| compound | space group | functional | result |
|---|---|---|---|
| Sr2MgNi2 | Immm | r²SCAN | field gradient Vzz (Sr) 5.14 ×10²¹ V/m²; field gradient's asymmetry (Sr) 0.88; quadrupole coupling size (Sr) 37.9 MHz; highest NQR line (Sr) 5.90 MHz; field gradient Vzz (Mg) 1.76 ×10²¹ V/m²; field gradient's asymmetry (Mg) 0.44 |
| Er3Si3O10F | No. 14 | r²SCAN | field gradient Vzz (F) -2.80 ×10²¹ V/m²; field gradient's asymmetry (F) 0.11 |
| ZrTaNi2 | No. 38 | r²SCAN | field gradient Vzz (Zr) 4.05 ×10²¹ V/m²; field gradient's asymmetry (Zr) 0.77; quadrupole coupling size (Zr) 17.2 MHz; highest NQR line (Zr) 4.74 MHz; field gradient Vzz (Ta) 5.73 ×10²¹ V/m²; field gradient's asymmetry (Ta) 0.92 |
| Cu4MgGa2Al2O4(AsO4)4 | No. 1 | r2SCAN+U | field gradient Vzz (Mg) 1.99 ×10²¹ V/m²; field gradient's asymmetry (Mg) 0.24; quadrupole coupling size (Mg) 9.59 MHz; highest NQR line (Mg) 2.84 MHz |
| Pd8Al | No. 139 | r²SCAN | field gradient Vzz (Al) 0.02 ×10²¹ V/m² |
| Y12Co5In | No. 71 | r²SCAN | field gradient Vzz (In) 4.60 ×10²¹ V/m²; field gradient's asymmetry (In) 0.74; quadrupole coupling size (In) 85.9 MHz; highest NQR line (In) 13.7 MHz |
| K3ClF6 | No. 14 | r²SCAN | field gradient Vzz (Cl) -74.7 ×10²¹ V/m²; field gradient's asymmetry (Cl) 0.01; quadrupole coupling size (Cl) 148 MHz; highest NQR line (Cl) 73.8 MHz |
| Ba8BiP4 | No. 12 | r2SCAN+rVV10 | field gradient Vzz (Bi) -39.7 ×10²¹ V/m²; field gradient's asymmetry (Bi) 0.11; quadrupole coupling size (Bi) 405 MHz; highest NQR line (Bi) 67.4 MHz |
| ScHf | No. 59 | r²SCAN | field gradient Vzz (Sc) -2.87 ×10²¹ V/m²; field gradient's asymmetry (Sc) 0.97; quadrupole coupling size (Sc) 15.2 MHz; highest NQR line (Sc) 2.93 MHz; field gradient Vzz (Hf) -11.3 ×10²¹ V/m²; field gradient's asymmetry (Hf) 0.80 |
| AgMg2GeTe4 | No. 121 | r2SCAN+rVV10 | field gradient Vzz (Ag) 1.92 ×10²¹ V/m²; field gradient's asymmetry (Ag) 0.00; field gradient Vzz (Mg) 0.16 ×10²¹ V/m²; field gradient's asymmetry (Mg) 0.00; quadrupole coupling size (Mg) 0.792 MHz; highest NQR line (Mg) 0.238 MHz |
| HfCuSi2 | P4/nmm | r²SCAN | field gradient Vzz (Hf) -0.17 ×10²¹ V/m²; field gradient's asymmetry (Hf) 0.00; quadrupole coupling size (Hf) 13.9 MHz; highest NQR line (Hf) 2.98 MHz; field gradient Vzz (Cu) 0.92 ×10²¹ V/m²; field gradient's asymmetry (Cu) 0.00 |
| LaInS3 | No. 62 | r²SCAN | field gradient Vzz (La) -1.21 ×10²¹ V/m²; field gradient's asymmetry (La) 0.00; quadrupole coupling size (La) 6.02 MHz; highest NQR line (La) 1.29 MHz; field gradient Vzz (In) -5.70 ×10²¹ V/m²; field gradient's asymmetry (In) 0.82 |